compound & space group & system & method & remark & result \\
\hline
amorphous In-Ga-Zn-O (In:Ga:Zn = 1:3:2) & - & O atom (neighbours Ga at 1.93 Å (which has 5 O), Ga at 1.94 Å (5 O), Zn at 2.04 Å (5 O), In at 2.16 Å (5 O)), sample 7, generated by quenching, no defect introduced & HSE06 ΔSCF on r²SCAN geometries & not checked against measurements; a learned potential made the glass & O 1s binding energy relative to the average for oxygen in the defect-free film 0.23 eV \\
AlH₂F on Rh(111) & - & - & rev-vdW-DF2 & this method missed its lab check on binding energies; a bond is so stretched that an adsorbate may be little more than its pieces & harmonic free energy of adsorption at 10 Pa and 200 °C -2.36 eV; harmonic free energy of adsorption at 10 Pa and 300 °C -2.11 eV; harmonic free energy of adsorption at 10 Pa and 400 °C -1.88 eV \\
the gas-phase oxidative addition Ir(acac)(cod) + Si2H6 → Ir(SiH3)2(acac)(cod) & - & acac: acetylacetonate, cod: 1,5-cyclooctadiene & PBE0-D3(BJ)//ωB97X-D3(BJ) & the same calculation in ωB97M-V missed its lab check on transition metals' reaction enthalpies & molar reaction enthalpy Δ_rH at T = 298 K -71.5 kJ/mol \\
RbBi2 & Fd-3m & r2SCAN structure & HSE06 hybrid DFT & without dispersion, so weakly bound layers or chains may lie too far apart & ballistic conductance per unit area across the (001) plane 0.500 ×10¹⁵ S/m²; ballistic conductance per unit area across the (110) plane 0.508 ×10¹⁵ S/m²; ballistic conductance per unit area across the (111) plane 0.455 ×10¹⁵ S/m² \\
hfac adsorbed on Ru(0001) & - & hfac: hexafluoroacetylacetonate & rev-vdW-DF2 & - & minimum bond length from adsorbed-species oxygen to surface ruthenium 2.15 angstrom; minimum bond length from adsorbed-species carbon to surface ruthenium 2.13 angstrom; intra-adsorbate O–C bond length 1.39 angstrom; maximum C-C bond length within the adsorbate 1.53 angstrom; longest C-F bond length in the adsorbate 1.37 angstrom \\
amorphous SiO2 with 4.1 OH per nm² & - & surface O atom (bonded to Si, and to B of the adsorbate; 0.5 Å below the adsorbate-free surface's top heavy atom; one of 3 alike) beside the adsorbed product of the step O-H* + (O)2BCl* → (O)3B* + HCl (earlier: BCl3 binds at O-H and loses Cl as HCl, then the grafted group loses Cl as HCl to another O-H), coverage 0.69 per nm² & r²SCAN+rVV10 & one small patch, and a learned potential made the glass; the surface is metastable, as it has a lower form; the product may have lower forms & oxygen–silicon bond length 1.66 angstrom; oxygen–boron bond distance to the adsorbate 1.39 angstrom \\
Ir(111) surface carrying 15.7 adsorbed hydrogen atoms per nm², with no termination before adsorption & - & cell area 0.76 nm² & rev-vdW-DF2//r²SCAN+rVV10 & r2SCAN+rVV10 missed its lab check on level shifts & work function Φ 5.12 eV; ΔΦ relative to the unmodified surface -0.65 eV \\
SiH₄ on AlN(101̄0) with NH₂ on all top Al sites and H on all top N sites, one per site & - & undissociated, 1.08 molecules/nm² & RPBE-D3//r²SCAN+rVV10 & not checked against measurements & adsorption energy, negative when adsorption is favourable -0.24 eV \\
cubic TiC (titanium monocarbide) & Fm3̄m & Si-on-Ti substitution (Si_Ti) & r2SCAN meta-GGA & - & Bader charge on Si 2.74 e; magnetic moment on the Si atom 0.0 μ_B; relaxation volume -3.2 Å3; d_min(Si-C) 2.10 angstrom \\
pair of neutral As and Ta atoms in vacuum & - & pair energy minus the sum of the isolated-atom energies, lowest state found & scalar-relativistic PBE0 & not checked against measurements; lacks spin-orbit coupling, which matters here & two-body interaction energy at 1 Å separation 184.8 eV; two-body interaction energy at 1.1 Å separation 117.1 eV; two-body interaction energy at 1.2 Å separation 74.71 eV; two-body interaction energy at 1.3 Å separation 47.80 eV; two-body interaction energy at 1.4 Å separation 30.12 eV; two-body interaction energy at 1.5 Å separation 18.60 eV \\
Pca2₁ Hf₀.₅Zr₀.₅O₂ with 3.12% Ba on cation sites, compensated by vacancies on 1.56% of O sites & - & (111)-oriented film, ε = -3% (biaxial), one Zr₁₆Hf₁₅BaO₆₃ special quasirandom structure, monodomain, x1 along the long cell axis, x3 along P referenced to fluorite & DFT (PBEsol) & not checked against measurements & d33,f (clamped film, out-of-plane) -5.06 pm/V \\
a shorted capacitor of tetragonal (P4mm) PbTiO3 (001) between Pt(001) electrodes & - & 17 cation planes thick, ending in PbO, at -3% biaxial strain, fcc Pt strained to fit the film, abrupt single-domain model & PBEsol with a finer k-mesh on r²SCAN+rVV10 geometries & the same calculation in r2SCAN+rVV10 missed its lab check; a band edge may be pinned at the Fermi level; includes any change in the interface's bonding & change in electron Schottky barrier height on polarization reversal (P away from minus toward the electrode) 0.76 eV \\
perovskite SrTiO3 with 6 Zr for Ti in 8 formula units & - & one quasi-random cell, stress-free, space group P21, pseudocubic axes a ≤ b ≤ c, single domain at 0 K and fixed strain & DFT-LDA & not checked against measurements; the cell is polar, so this may be a frozen ferroelectric's response; omits the quantum motion that keeps real SrTiO3 non-polar & a-axis large-signal dielectric constant κ for a ±1 MV/cm field swing 50.7; induced dipole moment per unit volume along a at 1 MV/cm 4.40 μC/cm²; stored energy density ∫E dP from 0 to 1 MV/cm along a 2.19 J/cm³ \\
reaction AlH₂(AsH₃)⁺(g) → AlH₂(g) + AsH₃⁺(g) & - & - & ωB97M-V//ωB97X-D3(BJ) & not checked against measurements & dissociation energy D_0 4.28 eV \\
peroxide center from intrinsic hole trapping (q = +2) in amorphous indium-gallium-zinc oxide with a metal atom ratio of 3:2:1 & - & charge +2, as a peroxide ion, with O bonded to Zn at 2.07 Å, In at 2.12 Å, and O bonded to In at 2.09 Å, In at 2.24 Å & r2SCAN meta-GGA & a learned potential made the glass & oxygen–oxygen bond length 1.489 angstrom; highest harmonic vibrational frequency of the defect atoms (host fixed) 878 cm-1; Bader charge averaged over those O atoms -0.70 e \\
gaseous Rh(O)H⁻ & - & doublet, anion of: hydridooxorhodium & ωB97X-D3(BJ) & a ground state's spin is unsure & r(Rh-O) 1.711 angstrom; r(Rh-H) 1.598 angstrom; H-Rh-O bond angle 116 ° \\
amorphous InGaZnO4 & - & H atom (neighbours In at 1.85 Å (which has 4 O), In at 1.97 Å (4 O); nearest O at 2.65 and 2.74 Å) at an O vacancy holding two H (charge +2; as one H on metal and a hydroxyl; the missing O was bonded to 2 In and 1 Zn; nearest metals In at 2.0 Å, In at 2.3 Å, Zn at 2.7 Å, Ga at 3.4 Å and Ga at 3.6 Å) & HSE06 on r²SCAN geometries & such values missed their lab check, which had only other elements; a learned potential made the glass; the structure isn't a minimum in HSE06 & C_Q (e²qQ/h) of ²H 0.047 MHz; asymmetry parameter η of the electric field gradient tensor 0.60 \\
clean (110) surface of tungsten & - & reaction MoO2(acac)2 → C10H13MoO6* + H* (by C-H scission; MoO2(acac)2 = bis(acetylacetonato)dioxomolybdenum), supercell area of 1.48 nm² & r²SCAN+rVV10 & not checked against measurements; other bonds change too & E(adsorbed products) − E(separated reactants) -7.36 eV \\
β-Ga₂O₃ film (C2/m phase, (010) orientation, free-standing, 5 cation layers) & - & indices defined for lattice constants 12.2, 3.0, 5.8 Å, nothing adsorbed & r²SCAN+rVV10 & the same calculation in HSE06 missed its lab check; it may have no barrier to the lower form; only metastable; the k-mesh can miss a band edge & ionization energy from the bulk VBM at the surface with the higher vacuum level 8.45 eV; IE from the bulk valence band edge (lower-E_vac face) 7.68 eV \\
SiN adsorbate on the silicon-terminated (112) face of tetragonal-phase WSi₂ & - & - & optB88-vdW//rev-vdW-DF2 & the same calculation in rev-vdW-DF2 missed its lab check; the surface itself rearranges & formation energy relative to NH₃(g), SiH₄(g) and H₂(g) -0.32 eV \\
rearranged form of bare monoclinic HfO2(001), after replacing 5.7 O per nm² by S & - & cell area 1.05 nm² & rev-vdW-DF2//r²SCAN+rVV10 & a rebuilt layer, which a real surface needn't reach & vacuum level offset between the modified and unmodified surfaces (modified minus unmodified), referenced to the bulk-like region of the slab 0.76 eV \\
the aqueous cleavage of the Sn-N bond of Sn(OH)3-NHSn(OH)3 (a cluster model of the oxidised surface of a nitride of Sn) by water & - & 3 further explicit waters, in pure water, hydrolysis & ωB97M-V/SMD//B3LYP-D4 & this method missed its lab check; the metal has fewer neighbors than in many solids, so may react far more easily than its film; the metal may hold too few waters; ωB97M-V's barriers on metals are below measured ones; forms with a further bridge, which can be much lower, were left out & ΔG‡ at 25 °C (maximum rise in G from the reactants or any prior minimum) 50.7 kJ/mol; per-bond log10 TST rate (rate in s⁻¹) in water alone at T = 25 °C 3.9 \\
amorphous In-Ga-Zn-O (In:Ga:Zn = 2:1:2) & - & Zn atom (bonded to 5 O at 1.97 to 2.22 Å), sample 3, generated by quenching, no defect introduced & r²SCAN with semicore states & such values missed their lab check; a learned potential made the glass; the sign means little, as η is near 1 & ⁶⁷Zn NMR quadrupolar coupling parameter C_Q -20.5 MHz \\
one Ti atom on free-standing monolayer 1H-MoS2 with one S vacancy in the upper face & - & where it lands from below & r²SCAN+rVV10 & this method missed its lab check & height above the mid-plane of the sheet -3.01 angstrom \\
Ti(NMe2)4 adsorbed on bare Cu(111) & - & undissociated, 0.67 molecules/nm² & vdW-DF2 & the same calculation in r2SCAN+rVV10 missed its lab check & adsorption energy, negative when adsorption is favourable -0.73 eV \\
gaseous InCl2(OH2) & - & name: aquadichloroindium & ωB97X-D3(BJ) & - & net atomic charge of indium in the Hirshfeld scheme 0.45 e; Hirshfeld charge on each Cl atom -0.30 e; Hirshfeld charge on the aqua ligand 0.17 e; Hirshfeld spin population ρ_spin(In) 0.71; Hirshfeld atomic spin population of each Cl 0.13; Hirshfeld spin population on the aqua ligand 0.02 \\
perovskite-phase NaTaO₃ & - & (001) film at -3% biaxial strain, space group Pna21, pseudocubic axes a ≤ b, single domain at 0 K and fixed strain & DFT (PBEsol) & the same calculation in r2SCAN+rVV10 missed its lab check; seems to include a switch that may be irreversible; the cell is polar, so this may be a frozen ferroelectric's response; r2SCAN+rVV10 missed a lab check of how strain shifts anatase's soft mode; the soft mode is very sensitive to the pseudopotentials & out-of-plane polarization change ΔP_⊥ under a field of 1 MV/cm applied in the softer sense 43.36 μC/cm²; ESD (1 MV/cm, field normal to film, softer sense) 2.85 J/cm³ \\
gaseous cyclopentanone⁺ & - & doublet, cation of: cyclopentanone & ωB97X-D3(BJ) & - & carbon–oxygen bond length 1.188 angstrom; shortest carbon–carbon bond length 1.533 angstrom; C-C bond length (max.) 1.551 angstrom; minimum bond length d_min(C–H) 1.100 angstrom; greatest internuclear distance among the carbon–hydrogen bonds 1.107 angstrom \\
SiH₃CH₃* on mixed Ru/Si-terminated RuSi(110) (CsCl structure) & - & - & rev-vdW-DF2 & - & adsorption-induced change in zero-point energy -0.01 eV; adsorbate net charge from Bader charge analysis 0.10 e; Δφ on adsorption at 0.97 nm² per adsorbate -0.47 eV; highest unscaled harmonic adsorbate frequency ω_max 3020 cm-1 \\
cubic ZrO₂ (111) slab model (space group P4̄3m, 5 cation layers, no substrate) & - & H₂O uptake: 2 per 45 Å² per face & r²SCAN+rVV10 & not checked against measurements; the film left that phase as it relaxed, and what it became depends on the search; sensitive to the arrangement of H & ECN of cation layer 1 from the higher-vacuum-level face 5.9; ECN of cation layer 2 from the higher-vacuum-level face 6.3; ECN of cation layer 3 from the higher-vacuum-level face 6.5; ECN of cation layer 4 from the higher-vacuum-level face 6.5; ECN of cation layer 5 from the higher-vacuum-level face 6.1 \\
bare β-Si3N4(0001) & - & Al atom (bonded to 3 N of the surface) of reacted AlMe2Cl (split into Al (on N), 2 × CH3 (on Si) and Cl (on Si)), coverage 0.67 per nm² & r²SCAN ΔSCF on r²SCAN+rVV10 geometries & not checked against measurements; the surface is metastable, as it has a lower form; other products may be lower & Al 2p3/2 core-electron binding energy shift (ΔCEBE) relative to Al attached to 2 C and Cl in an isolated (CH3)2AlCl molecule -0.04 eV; initial-state part of the Al 2p3/2 shift (relative to Al bonded to 2 C and Cl in gaseous AlMe2Cl) 1.68 eV; final-state (screening) part of the Al 2p3/2 shift (relative to Al bonded to 2 C and Cl in gaseous AlMe2Cl) -1.72 eV \\
dissociation of aqueous [SnCl₂(OH)₂(H₂O)₂] into H⁺ and [SnCl₂(OH)₃(H₂O)]⁻ & - & - & ωB97M-V/C-PCM//B3LYP-D4 with no outer waters and a literature proton hydration energy & the same calculation in ωB97M-V/SMD missed its lab check & acid ionization constant (pK_a) at 25 °C -0.8 \\